Computed values

Compound; Symmetry; Case; Theory; Remark; Result
ordered Ba0.5Sr0.5MgIn3; C222, orthorhombic; -; r2SCAN; -; "density of electronic states g(E) within roughly 0.4 eV on either side of the Fermi level 0.277 states/eV per atom; G_VRH 28.83 GPa; polycrystalline Young's modulus (Hill) 70.06 GPa; E_mix (ref. SrMgIn3 and BaMgIn3, both I-4m2) 2.592 meV atom⁻¹; ν (Hill average) 0.215; polycrystalline longitudinal elastic wave velocity vl 3.779 km s⁻¹"
ordered Hf0.5Zr0.5S1.25Te0.75; P1, triclinic; -; rVV10; doubtful: it relaxed to a cell whose proportions differ from the given one's by over 8%; density of electronic states g(E) within roughly 0.4 eV on either side of the Fermi level 0.239 states/eV per atom
Zr5Ga3; I4/mcm, tetragonal; -; N12; -; density of electronic states g(E) within roughly 0.4 eV on either side of the Fermi level 1.060 states/eV per atom
Ta3Mn7FeAl; P3m1, trigonal; neutral Al antisite on the Ta site (AlTa) (next to 3 Al, 3 Fe, 9 Mn and 1 Ta), supercell size: 36 atoms; PBEsol; -; "density of electronic states g(E) within roughly 0.4 eV on either side of the Fermi level 1.175 states/eV per atom; DOS spin polarization near EF 0.98 %; total spin magnetic moment of the cell 4.795 μ_B; largest single-site spin moment (m_max) 0.714 μ_B"